formula  symmetry  case  functional  remark  result
bare Si(100) p(2×2) surface with tilted dimers  -  In atom (in CH3In; bonded to C, and to 2 Si of the surface) of reacted InMe3 (split into CH3In (on Si) and 2 × CH3 (on Si)), coverage 0.85 per nm²  HSE06 ΔSCF on r2SCAN+rVV10 geometries  its lab check passed, but had no case like this; its calibration, in a metal, may not carry over; other products may be lower  core-level In 3d5/2 binding energy (from the vacuum level of the adsorbate-free surface, calibrated to one measured line) 449.48 eV
rhombohedral Sb2Te3  R-3m  substitutional B on the Te site (B_Te), on the 6c site with 3 Sb neighbours at a mean 3.00 Å, in the growth that favours it most, with chemical potentials relative to the elements of 0 eV for B and -0.22 eV for Te  r2SCAN+rVV10 with HSE06 band edges  an unsure finite-size correction; not checked against measurements  formation energy with Fermi level at valence band top (charge -2) 3.14 eV; formation energy with Fermi level at valence band top (charge -3) 3.50 eV; formation energy with Fermi level in mid gap 2.71 eV